DFT results

amorphous In-Ga-Zn-O (In:Ga:Zn = 2:3:1), 11 O atoms (those within 4 Å of the defect) at an O vacancy (charge +2; the missing O was bonded to 2 In and 2 Ga; nearest metals Ga at 2.1 Å, In at 2.3 Å, Ga at 2.4 Å, In at 2.7 Å and Ga at 3.3 Å) by r2SCAN (remark: not checked against measurements; a learned potential made the glass; without the cell's charged background, about 0.2 eV higher per unit of positive charge) → initial-state ⟨EB(defect) − EB(no defect)⟩ for the O 1s level of the same atoms 0.36 eV
amorphous indium-gallium oxide (1:2 In:Ga), 108 O atoms, defect-free, melt-quenched sample 7 by r2SCAN (remark: not checked against measurements; a learned potential made the glass) → average initial-state chemical shift in O 1s binding energy for the 17 sites that are 3-fold coordinated by gallium, referenced to the mean over all oxygen sites 0.08 eV, initial-state ΔBE(O 1s), avg. of the 18 atoms bonded to 2 In + 1 Ga vs. avg. of all O -0.31 eV, initial-state ΔBE(O 1s), avg. of the 10 atoms bonded to 2 In + 2 Ga vs. avg. of all O 0.15 eV, initial-state ΔBE(O 1s), avg. of the 7 atoms bonded to 3 In + 1 Ga vs. avg. of all O 0.06 eV, initial-state ΔBE(O 1s), avg. of the 45 atoms bonded to 1 In + 2 Ga vs. avg. of all O 0.02 eV, initial-state ΔBE(O 1s), avg. of the 6 atoms bonded to 1 In + 3 Ga vs. avg. of all O 0.36 eV
amorphous In-Ga-Zn-O (In:Ga:Zn = 3:2:1), 11 non-hydroxyl O atoms (those within 4 Å of the defect) at interstitial H (charge +1; as a hydroxyl; nearest metals In at 2.6 Å, In at 2.7 Å, In at 2.7 Å, Ga at 2.8 Å and In at 3.0 Å) by r2SCAN (remark: not checked against measurements; a learned potential made the glass; without the cell's charged background, about 0.2 eV higher per unit of positive charge) → initial-state ⟨EB(defect) − EB(no defect)⟩ for the O 1s level of the same atoms 0.06 eV
amorphous Ga2O3, 13 O atoms (those within 4 Å of the defect) at interstitial H (charge -1; as H on metal; nearest metals Ga at 1.7 Å, Ga at 1.9 Å, Ga at 2.8 Å, Ga at 3.2 Å and Ga at 3.3 Å) by r2SCAN (remark: not checked against measurements; a learned potential made the glass; usually not the lowest form at this charge; without the cell's charged background, about 0.2 eV higher per unit of positive charge) → initial-state ⟨EB(defect) − EB(no defect)⟩ for the O 1s level of the same atoms -0.33 eV
amorphous InGaZnO4 generated with a cooling rate of 3 K/ps, 96 O atoms, defect-free, melt-quenched sample 6 by r2SCAN (remark: not checked against measurements; a learned potential made the glass) → initial-state ΔBE(O 1s), avg. of the 6 atoms bonded to 1 In + 3 Zn vs. avg. of all O 0.03 eV
amorphous In-Ga-Zn-O (In:Ga:Zn = 1:3:6), 12 non-hydroxyl O atoms (those within 4 Å of the defect) at interstitial H (charge -1; as a hydroxyl; nearest metals Zn at 2.5 Å, Zn at 2.6 Å, In at 2.7 Å, In at 2.8 Å and In at 3.1 Å) by r2SCAN (remark: not checked against measurements; a learned potential made the glass; metals trap two of the electrons, and in HSE06 such forms are almost never as stable as charge +1; without the cell's charged background, about 0.2 eV higher per unit of positive charge) → initial-state ⟨EB(defect) − EB(no defect)⟩ for the O 1s level of the same atoms 0.12 eV